{"formula": "gas-phase conversion of RhCl(CO)2 to Rh(SiHCl2)(CO)2 via silylation by SiH2Cl2 with release of HCl", "xc": "ωB97M-V//ωB97X-D3(BJ)", "remark": "not checked against measurements; a lower saddle may exist", "enthalpy of the singlet transition state for step 1 of 2 relative to the separated reactants at 298 K [kJ/mol]": -42.5}
{"formula": "the aqueous cleavage of the Si-O bond of Si(OSiH3)F2-OSiH3 (a cluster model of SiO2) by HF with H3O⁺", "case": "3 further explicit waters, etchant at 1 mol/L, its parts already together, associative path", "xc": "DLPNO-CCSD(T)/CBS//B3LYP-D4 plus ωB97M-V/SMD solvation", "remark": "this method missed its lab check; the change with temperature is unreliable", "decadic logarithm of the Eyring–Polanyi rate per bond in s⁻¹ at 80 °C with the pre-formed etchant complex at 1 mol dm⁻³": 2.5}
{"formula": "amorphous indium gallium zinc oxide with an atomic ratio of In:Ga:Zn = 1:1:2", "case": "O atom (bonded to 2 Ga and 1 Zn; 3.57 Å from the defect) at an O vacancy (charge 0; the missing O was bonded to 1 In and 2 Ga; nearest metals Ga at 1.5 Å, Ga at 1.6 Å, In at 2.3 Å, Zn at 3.1 Å and Ga at 3.4 Å)", "xc": "DFT (r2SCAN)", "remark": "such values missed their lab check; a learned potential made the glass", "oxygen-17 quadrupolar coupling C_Q [MHz]": 4.65, "η (EFG)": 0.06}
{"formula": "C dangling bond (backed by three Si, a C adatom on the hollow site) near the interface of SiO2 on the polar faces of 4H-SiC (model 4)", "case": "0.4 Å from interface 1 on the amorphous SiO2 side, Si-face (0001) 4H-SiC/SiO2 interface", "xc": "hybrid DFT (HSE06)", "remark": "one site in one model; this method missed its lab check", "isotropic C-13 hyperfine parameter of the atom with the largest spin population, charge 0 [MHz]": 182.9}
{"formula": "reaction of the SiO2 model cluster Si(OH)F2-OSiH3 with OH⁻ and N(CH3)4⁺ in water that breaks the Si–O bond", "case": "1 M pre-complexed etchant, +3 explicit H2O, associative route, alternative to the lowest route found", "xc": "ωB97M-V/SMD//B3LYP-D4", "remark": "this method missed its lab check", "activation free energy at 25 °C (largest rise from the reactants or any earlier minimum) [kJ/mol]": 59.1}
{"formula": "Al dopant on the Hf site at the 180° (010) domain wall in orthorhombic Pca2_1 Hf0.5Zr0.5O2", "case": "with the tetragonal pattern reversed and the polar layers in register, which is locally Pbca, cations ordered in planes that alternate along c, at +1% biaxial strain across the polar axis, charge -1, defect at (0, 0, 0) of the non-polar parent's cell, one defect per 53 Å² of wall, wall moving with oxygen crossing the cation plane", "xc": "LDA on r²SCAN+rVV10 geometries", "remark": "not checked against measurements; uncorrected for its images' field, which can attract the wall", "activation energy of the single wall step that crosses the defect, taken in the easier direction [eV]": 0.623, "domain-wall step barrier through the defect, harder direction [eV]": 0.832, "Ea for domain-wall motion past the defect (overall, easy direction) [eV]": 1.017, "highest overall energy barrier for domain-wall motion past the defect in the harder direction [eV]": 1.018}
{"formula": "reaction of adsorbed BH3 with adsorbed Br to give adsorbed BH2 and adsorbed HBr on Mo(110) pre-covered with 6.2 Br atoms per nm²", "case": "supercell area of 1.12 nm²", "xc": "RPBE//rev-vdW-DF2", "remark": "the barrier may be too high, as the path starts above the reactants' lowest state", "activation barrier with respect to the separately adsorbed reactants [eV]": 2.51, "reverse Ea relative to isolated adsorbed products [eV]": 0.71}
{"formula": "HfCl4 adsorbed on GaN(0001), with H on three in four of the top Ga atoms", "case": "0.95 intact molecules per nm²", "xc": "RPBE-D3//r²SCAN+rVV10", "remark": "not checked against measurements; the slab has an unscreened polarization field; a bond of the surface opens", "electronic adsorption energy ΔE_ads, exothermic negative [eV]": -1.80}
{"formula": "low-density amorphous InGaZnO4 (4.75 g/cm³)", "case": "O atom (neighbours Ga at 1.87 Å (which has 3 O), Zn at 1.93 Å (4 O), In at 2.19 Å (5 O), In at 2.63 Å (4 O); 2.85 Å from the defect) at an O vacancy (charge +1; the missing O was bonded to 2 In and 1 Ga; nearest metals Ga at 1.8 Å, In at 2.1 Å, Zn at 3.3 Å, In at 3.5 Å and In at 3.7 Å)", "xc": "DFT (r2SCAN)", "remark": "a learned potential made the glass; this form is never the stable one in HSE06", "s-projected atomic spin population (PAW sphere) [electrons]": 0.010, "p-projected spin density integrated over the atomic PAW sphere [electrons]": 0.087}
{"formula": "NiAs-type platinum monobismuthide", "case": "single-crystalline, (10-10) top surface, I ∥ [-12-10], specularity parameter p = 0 at all surfaces", "xc": "r²SCAN + a Boltzmann size-effect model", "remark": "not checked against measurements; its bulk resistivity comes from a calculation that missed its lab check", "electrical resistivity at T = 295 K for a square cross-section interconnect line with 5 nm width [μΩ-cm]": 29.4, "electrical resistivity at T = 295 K for a square cross-section interconnect line with 10 nm width [μΩ-cm]": 19.5, "electrical resistivity at T = 295 K for a square cross-section interconnect line with 20 nm width [μΩ-cm]": 14.7}
{"formula": "Si(111), with one H on each top Si atom", "case": "etch step (*Si)GeF3 + HF(g) → *SiH + GeF4(g) (HF breaking the last Ge-Si back bond), 1.15 nm² cell", "xc": "r²SCAN+rVV10", "remark": "not checked against measurements", "initial-state adsorption energy Ead (negative for binding) [eV]": -0.36, "energy of reaction for infinitely separated reactants and products [eV]": 0.37, "energy change on forming the adsorbed products from the separated reactants [eV]": 0.15, "desorption energy of the gas-phase product [eV]": 0.21}
{"formula": "amorphous indium gallium zinc oxide with an atomic ratio of In:Ga:Zn = 4:2:3", "case": "O atom (neighbours Ga at 1.82 Å (which has 4 O), Ga at 1.85 Å (4 O), In at 2.07 Å (5 O); 2.33 Å from the defect) at an O vacancy (charge +2; the missing O was bonded to 2 In, 1 Ga and 1 Zn; nearest metals Ga at 2.0 Å, In at 2.1 Å, In at 2.5 Å, Zn at 2.6 Å and Zn at 3.2 Å)", "xc": "r²SCAN with half a core hole", "remark": "such values missed their lab check; a learned potential made the glass", "ΔE_onset (O K-edge XAS, relative to the same atom without the defect) [eV]": 0.25, "change in oxygen K-edge X-ray absorption centroid energy from that of the same atom without the defect [eV]": 0.43}
{"formula": "surface reaction HCHO_ads → HCO_ads + H_ads on single-crystal W(110)", "xc": "r²SCAN+rVV10//rev-vdW-DF2", "remark": "the same calculation in rev-vdW-DF2 missed its lab check", "activation energy from the adsorbed reactant [eV]": 0.34, "apparent activation barrier, referenced to the gas-phase reactant [eV]": -2.51}
{"formula": "diamond (carbon)", "case": "Mn(i) defect", "xc": "DFT (r2SCAN)", "remark": "a lower state may be missing", "Mn local moment for q = -2 (PAW sphere) [Bohr magnetons]": 0.56}
{"formula": "the aqueous cleavage of the Si-N bond of Si(NH2)2(OH)-NHSiH3 (a cluster model of silicon nitride) by water (helped by H2PO4⁻)", "case": "3 further explicit waters, etchant at 1 mol/L, associative path", "xc": "r²SCAN-D4/SMD//B3LYP-D4", "remark": "this method missed its lab check; the change with temperature is unreliable; probably overstates the barrier, as another protonated group would leave first; ωB97M-V's Si-N barriers are far below those from measured etch rates", "lg(k/s⁻¹) per bond from Eyring theory at 80 °C and c(etchant) = 1 mol/L": 6.0, "lg(k/s⁻¹) per bond from Eyring theory at 160 °C and c(etchant) = 1 mol/L": 7.1}
{"formula": "one Nb atom on free-standing monolayer 1H-WS2 with a vacancy of one W and three of its S neighbours (cut from the upper face)", "case": "at the transition state for passing through", "xc": "r²SCAN+rVV10", "h above the central plane of the sheet [Å]": 0.30, "Bader charge on the Nb atom [e]": 1.30, "Hirshfeld-partitioned spin magnetization on Nb [Bohr magnetons]": 0.11, "net spin moment [Bohr magnetons]": 1, "shortest Nb–S distance d_min [Å]": 2.43, "shortest Nb–W distance d_min [Å]": 2.71}
{"formula": "aqueous half-reaction [SnCl3(OH)(H2O)2] + 2 e⁻ ⇌ [SnCl3(OH)]²⁻ + 2 H2O", "xc": "ωB97M-V/C-PCM//B3LYP-D4 with no outer waters and a literature proton hydration energy", "remark": "the same calculation in ωB97M-V/SMD missed its lab check", "standard reduction potential vs. SHE [V]": 0.24}
{"formula": "surface reaction CH3CHCHC* → CH2CHCHC* + H* on the Al-terminated γ-TiAl(110) surface", "xc": "optB88-vdW//rev-vdW-DF2", "remark": "not checked against measurements", "energy change of the surface reaction, each species adsorbed on its own [eV]": -0.16}
{"formula": "initially bare RuAl(110), after adsorbing 4.0 F per nm²", "case": "1.00 nm² cell", "xc": "r²SCAN+rVV10", "remark": "a rebuilt layer, which a real surface needn't reach; r2SCAN+rVV10's magnetism here may be an artefact; this method missed its lab check on level shifts", "work function Φ [eV]": 5.16, "work function change relative to the unmodified surface [eV]": 0.33}
{"formula": "amorphous In-Ga-Zn oxide (In:Ga:Zn = 2:1:3)", "case": "O atom (bonded to 1 Ga and 2 Zn; 2.84 Å from the defect) at an O vacancy (charge +2; the missing O was bonded to 1 In, 1 Ga and 2 Zn; nearest metals Zn at 2.1 Å, Zn at 2.2 Å, In at 2.4 Å, Ga at 2.5 Å and In at 3.0 Å)", "xc": "DFT (r2SCAN)", "remark": "not checked against measurements; a learned potential made the glass; without the cell's charged background, about 0.2 eV higher per unit of positive charge; with the core hole its sign may differ", "O 1s binding energy shift without final-state effects, relative to the O average in the defect-free film [eV]": 0.70, "initial-state ΔBE(O 1s) vs. the same atom without the defect [eV]": 0.33}
{"formula": "bare Ru(0001)", "case": "reaction Hf(NMe2)4 → C8H23HfN4* + H* (by C-H scission; Hf(NMe2)4 = tetrakis(dimethylamido)hafnium) at a full inhibitor layer of isopropanol (bound by iPrOH → C3H7O* + ½ H2; 3.8 per nm²), 1.57 nm² cell", "xc": "optB88-vdW//r²SCAN+rVV10", "remark": "not checked against measurements; the inhibitors move aside, over an unknown barrier", "ΔE_rxn (separated reactants → adsorbed products) [eV]": -0.06}
{"formula": "gas-phase elimination of atomic chlorine from MoCl3Br⁺ yielding MoCl2Br⁺", "xc": "ωB97M-V//ωB97X-D3(BJ)", "remark": "not checked against measurements", "dissociation energy D_0 [eV]": 3.45}
{"formula": "isolated Ru atom on substrate-free 1T-PtS2 single layer with a cross-layer S vacancy pair on nearest-neighbour top and bottom sites", "xc": "rev-vdW-DF2 on r²SCAN+rVV10 geometries", "remark": "the same calculation in r2SCAN+rVV10 missed its lab check; the empty opening is metastable; a lower state that displaces an atom of the sheet isn't counted", "binding energy at the global-minimum site with respect to the free atom, positive if bound [eV]": 4.85, "energy change from an adatom on the pristine sheet to the most stable site [eV]": -1.20}
{"formula": "GaAs(110) surface terminated by one OH per top-layer Ga and one H per top-layer As", "case": "reaction O-H* + Hf(NMe2)4 → O-Hf(NMe2)3* + HNMe2 (first ligand exchange), 1.35 nm² supercell", "xc": "rev-vdW-DF2//r²SCAN+rVV10", "remark": "not checked against measurements", "pre-reaction adsorption energy, negative when bound [eV]": -1.06, "E_rxn (separated products vs. separated reactants) [eV]": -1.22, "pre-desorption reaction energy, from separated reactants to adsorbed products [eV]": -1.81, "desorption energy of the gaseous product [eV]": 0.59}